formula & symmetry & system & theory & remark & result & lab value \\
\hline
CGe$_{10}$Si$_5$ & #6 & Ge-site In (site 3 of 10), 1 in 20 & DFT-HSE06 & - & substitution energy 0.91 eV & - \\
CdMgS$_2$SeZn & #5 & - & DFT-PBEsol & - & bulk modulus 62 GPa & - \\
Pb5CdS6 & C2/m & (100) surface, 10.1 Å film & SCAN & - & electron affinity 4.38 eV & - \\
In$_2$Pd$_5$Sc & #139 & neutral missing Sc atom, 32-atom cell & DFT-r2SCAN & - & mean outward shift of the defect site's first shell of neighbours -0.011 Å; largest shift of a host atom 0.059 Å & - \\
As$_4$CdGaInSi & #82 & - & vdW-DF-cx & - & volume 25.3 Å³ per atom & - \\
Co$_7$Ge$_6$Ti$_4$ & #229 & neutral H interstitial, 34-atom cell & MS1 & doubtful: the average over energy may be far from the value at the Fermi level itself, and can even change the other way & density of states within about 0.4 eV of the Fermi level 0.802 states/eV per atom & - \\
Pd$_5$SeSn & #123 & - & DFT-HSE06 & - & density of states within about 0.4 eV of the Fermi level 0.447 states/eV per atom & - \\
wolframite-type indium vanadate & - & - & DD-r²SCANH & - & calculated widest gap near the Fermi level 3.150 eV; calculated gap between filled and empty levels 3.150 eV & - \\
InGaAs2 & P-4m2 & (100) surface, 18.7 Å film & AM05 & - & electron affinity 4.17 eV & - \\
2H-silicon carbide & - & - & DFT-PBEsol & - & onset of strong absorption (10 per μm) 4.690 eV; reflectance at 589 nm 22.77 %; refractive index at 589 nm 2.826; extinction coefficient at 589 nm 0.000; refractive index at 193 nm 3.942; extinction coefficient at 193 nm 2.393 & refractive index = 2.6686 (2H, at 500 nm) \\
AuSnInSe3 & Cmcm & - & DFT-r2SCAN & - & volume 25.8 Å³ per atom & - \\
Au$_4$Er & #87 & (110) face, 9.4 Å film & DFT-PBEsol & - & net moment 0.51 μB per atom & - \\
AgBa$_6$Mg$_5$ & #65 & (010) face, 9.0 Å film & N12 & - & work function 2.44 eV & - \\
HfZr2N & Immm & (010) surface, 6.6 Å film & v2-sregTM & - & work function 3.55 eV & - \\
AuNiTaTi & #99 & (110) face, 4.5 Å film & DFT-PBEsol & - & density of states within about 0.2 eV of the Fermi level 1.142 states/eV per atom & - \\
ordered Ta$_2$W$_{0.5}$Mo$_{2.5}$ & #123 & neutral missing Ta atom (site 2 of 2), 40-atom cell, from the pure elements & SG4 & doubtful: it includes the strain energy of another functional's geometry & defect formation energy 5.30 eV & - \\